Calculated properties

| compound | space group | theory | result |
|---|---|---|---|
| orthorhombic ZrFeIr | Imma | r²SCAN | bulk modulus 198 GPa |
| monoclinic SrAlOsO5 | C2/c | r²SCAN | energy above hull 14 meV/atom; cohesive energy 5.87 eV/atom; density 6.25 g/cm³; formation energy with spin-orbit coupling -2.408 eV/atom |
| monoclinic LiCu5Br12 | C2/m | r2SCAN+rVV10 | electron mass (along b) 2.6 m_e; electron mass (along c) 6.0 m_e |
| ScRuPtZn | Pmmm | r²SCAN | states at Fermi level with spin-orbit coupling 0.41 per eV per atom; cohesive energy with spin-orbit coupling 4.87 eV/atom |
| ErIr3B2 | P6/mmm | r²SCAN | elastic constant (C11) 482 GPa; elastic constant (C12) 134 GPa; elastic constant (C13) 208 GPa; elastic constant (C33) 358 GPa; elastic constant (C44) 138 GPa |
| Rb2WSCl5 | I4mm | r2SCAN+U+rVV10 | largest spin moment within a sphere 0.66 μB |
| tetragonal Fe3Ir4 | I4/mmm | r²SCAN | resistivity times mean free path along worst axis 20.2 ×10⁻¹⁶ Ω m²; spin polarisation of current 3 % |
| tetragonal Hf6InSn | P4/mmm | r²SCAN | unscreened plasma energy of free electrons 3.38 eV; least unscreened plasma energy over polarisations 3.23 eV; lowest plasmon 16.70 eV; plasmonic quality −ε1/ε2 at 633 nm 0.49; sunlight absorbed by an opaque piece 39 %; daylight through a 10 nm film 27 % |
| trigonal KAgThCl6 | P-31c | r2SCAN+rVV10 | volume 31.1 Å³ per atom |
| orthorhombic Y2IrB10 | Pbam | r²SCAN | unscreened plasma energy of free electrons 3.44 eV; least unscreened plasma energy over polarisations 2.92 eV; sunlight absorbed by an opaque piece 60 %; daylight through a 10 nm film 39 %; mean interband ε2 from 800 to 2500 nm 9.3 |
| tetragonal YPtGa5 | P4/mmm | r²SCAN | permittivity at 633 nm (ε1) -1.3; permittivity at 633 nm (ε2) 24 |
| Ce4Si3S12 | R3c | r2SCAN shifted to the HSE06 gap | refractive index at long wavelengths 2.29; electronic permittivity 5.23; refractive index at 589 nm 2.36; birefringence at long wavelengths 0.018; birefringence at 589 nm 0.026; Abbe number 22 |